Simulation summary

intermetallic LaNi₂Cu₂ (space group I4/mmm) by r2SCAN meta-GGA => number of 3d electrons per copper atom in filled states 9.7, centroid of the occupied Cu 3d PDOS (EF = 0) -2.90 eV
Cs₂U(BO₃)₂ (space group R-3m) by r²SCAN+U => spontaneous magnetization 0.13 T
IrVSe4 (space group Cm) by r²SCAN+rVV10 => partial DOS of Ir 5d states at EF per eV and Ir atom 0.013, partial DOS of V 3d states at EF per eV and V atom 0.17, partial DOS of Se 4p states at EF per eV and Se atom 0.047
Rh6Zn5Sn (space group Cmmm) by r2SCAN meta-GGA => reflectance at a wavelength of 450 nm 51 %, reflectance at a wavelength of 550 nm 51 %, reflectance at a wavelength of 633 nm 50 %, reflectance at a wavelength of 650 nm 50 %
Al(C4O4)(OH)·3H2O (space group P-1) by r²SCAN+rVV10 shifted to the HSE06 gap => n(589 nm) at 28° from the a axis 1.47, refractive index at 589 nm in a direction 52° from the b axis 1.86, refractive index at 589 nm at 18° to the c axis 1.88
BaUO₃ (barium uranate(IV)) (space group Imma) by r²SCAN+U shifted to the HSE06 gap => long-wavelength index of refraction 2.04, ion-clamped dielectric constant 4.17, index of refraction at 589 nm 2.10, static electronic birefringence 0.007, birefringence at a wavelength of 589 nm 0.006, direct absorption edge (α = 1 μm⁻¹) 3.05 eV
CaCu4Au (space group F-43m) by r2SCAN meta-GGA (remark: metallic, and in good metals electrons carry most of the heat) => κel at 300 K from the Wiedemann–Franz relation 59 W/mK, Pugh ratio (K/G) 3.10, longitudinal sound velocity 4.12 km/s, shear sound velocity 1.96 km/s, mean sound velocity vm 2.20 km/s, Debye temperature TD 267 K, minimum phonon thermal conductivity 0.74 W/mK
intermetallic TbCoSn₂ (space group P-1) by r2SCAN meta-GGA => nearest-neighbour Co–Sn distance 2.45 Å, nearest-neighbour Tb–Co distance 3.18 Å
Nb₆SnTe (niobium tin telluride) (space group Pm-3) by r2SCAN meta-GGA => DOS at EF 0.32 per eV per atom
AgInTiS₃ (silver indium titanium sulfide) (space group Cmcm) by HSE06 hybrid DFT => theoretical minimum direct band gap 0.42 eV, theoretical fundamental gap including spin–orbit effects 0.42 eV, theoretical minimum direct band gap with spin-orbit coupling 0.42 eV
CaScPt2Ga4 (space group Amm2) by r2SCAN meta-GGA => real dielectric function ε1(633 nm) -0.43, imaginary relative permittivity (2nk) at 633 nm 19
intermetallic RhGaSn (space group F-43m) by r2SCAN meta-GGA => position of the reflectivity dip 600 nm, reflectance at the dip 39 %